We ran scalar-relativistic PBE0 on a neutral Li atom interacting with a neutral Ir atom in vacuum (lowest-lying state found, measured from the free-atom dissociation limit) (remark: not checked against measurements) and found that its interaction energy (0.4 Å apart) is 716.4 eV, its interaction energy (0.45 Å apart) is 511.8 eV, its interaction energy (0.5 Å apart) is 372.4 eV and its interaction energy (0.6 Å apart) is 207.0 eV.

We ran scalar-relativistic ωB97M-V on a neutral P atom interacting with a neutral Se atom in vacuum (lowest-lying state found, measured from the free-atom dissociation limit) (remark: not checked against measurements) and found that its interaction energy (0.2 Å apart) is 9615.4 eV, its interaction energy (0.25 Å apart) is 5972.7 eV, its interaction energy (0.3 Å apart) is 3868.9 eV, its interaction energy (0.35 Å apart) is 2626.9 eV, its interaction energy (0.4 Å apart) is 1864.5 eV and its interaction energy (0.45 Å apart) is 1374.3 eV.

When a neutral S atom interacting with a neutral Tc atom in vacuum (lowest-lying state found, measured from the free-atom dissociation limit) is calculated with scalar-relativistic MP2 (remark: not checked against measurements), the interaction energy (0.7 Å apart) is 446.0 eV, the interaction energy (0.8 Å apart) is 278.9 eV, the interaction energy (0.9 Å apart) is 172.5 eV, the interaction energy (1 Å apart) is 104.9 eV, the interaction energy (1.1 Å apart) is 64.13 eV and the interaction energy (1.2 Å apart) is 39.04 eV.

We ran scalar-relativistic Hartree-Fock on an isolated pair of neutral Fe and Re atoms (lowest electronic state found, relative to the separate atoms) (remark: not checked against measurements; lacks spin-orbit coupling, which matters here) and found that its interaction energy (1 Å apart) is 136.6 eV, its interaction energy (1.1 Å apart) is 83.61 eV, its interaction energy (1.2 Å apart) is 52.69 eV, its interaction energy (1.3 Å apart) is 34.63 eV, its interaction energy (1.4 Å apart) is 24.11 eV and its interaction energy (1.5 Å apart) is 17.64 eV.

When a neutral Zn atom interacting with a neutral Nb atom in vacuum (lowest-lying state found, measured from the free-atom dissociation limit) is calculated with scalar-relativistic MP2 (remark: not checked against measurements; less sure, as one determinant describes the pair poorly), the interaction energy (1.5 Å apart) is 16.12 eV and the interaction energy (1.6 Å apart) is 10.77 eV.

We ran scalar-relativistic LDA on a neutral Al atom interacting with a neutral I atom in vacuum (lowest-lying state found, measured from the free-atom dissociation limit) (remark: not checked against measurements) and found that its interaction energy (0.6 Å apart) is 764.5 eV, its interaction energy (0.7 Å apart) is 469.6 eV, its interaction energy (0.8 Å apart) is 288.8 eV, its interaction energy (0.9 Å apart) is 182.3 eV, its interaction energy (1 Å apart) is 119.4 eV and its interaction energy (1.1 Å apart) is 80.64 eV.

We ran scalar-relativistic PBE0 on a neutral Zn atom interacting with a neutral As atom in vacuum (lowest-lying state found, measured from the free-atom dissociation limit) (remark: not checked against measurements) and found that its interaction energy (2 Å apart) is 0.563 eV, its interaction energy (2.2 Å apart) is -0.014 eV and its interaction energy (2.4 Å apart) is -0.320 eV.

When an isolated pair of neutral Ar and Cs atoms (lowest electronic state found, relative to the separate atoms) is calculated with scalar-relativistic r²SCAN (remark: not checked against measurements), the interaction energy (0.25 Å apart) is 10145.0 eV, the interaction energy (0.3 Å apart) is 6653.2 eV, the interaction energy (0.35 Å apart) is 4488.2 eV, the interaction energy (0.4 Å apart) is 3156.3 eV, the interaction energy (0.45 Å apart) is 2302.9 eV and the interaction energy (0.5 Å apart) is 1730.6 eV.

When a neutral B atom interacting with a neutral Se atom in vacuum (lowest-lying state found, measured from the free-atom dissociation limit) is calculated with scalar-relativistic MP2 (remark: not checked against measurements), the interaction energy (1.4 Å apart) is -1.713 eV and the interaction energy (1.5 Å apart) is -3.737 eV.

We ran scalar-relativistic CCSD(T) on a neutral C atom interacting with a neutral Hf atom in vacuum (lowest-lying state found, measured from the free-atom dissociation limit) (remark: not checked against measurements) and found that its interaction energy (0.6 Å apart) is 365.5 eV and its interaction energy (0.7 Å apart) is 209.4 eV.

When an isolated pair of neutral Li and Y atoms (lowest electronic state found, relative to the separate atoms) is calculated with scalar-relativistic Hartree-Fock (remark: not checked against measurements), the interaction energy (0.35 Å apart) is 757.2 eV, the interaction energy (0.4 Å apart) is 551.5 eV, the interaction energy (0.45 Å apart) is 406.2 eV, the interaction energy (0.5 Å apart) is 303.6 eV, the interaction energy (0.6 Å apart) is 179.2 eV and the interaction energy (0.7 Å apart) is 113.3 eV.

When a neutral Rb atom interacting with a neutral Tl atom in vacuum (lowest-lying state found, measured from the free-atom dissociation limit) is calculated with scalar-relativistic r²SCAN (remark: not checked against measurements), the interaction energy (0.35 Å apart) is 10200.4 eV, the interaction energy (0.4 Å apart) is 7044.9 eV, the interaction energy (0.45 Å apart) is 4957.9 eV, the interaction energy (0.5 Å apart) is 3531.7 eV, the interaction energy (0.6 Å apart) is 1921.1 eV and the interaction energy (0.7 Å apart) is 1129.2 eV.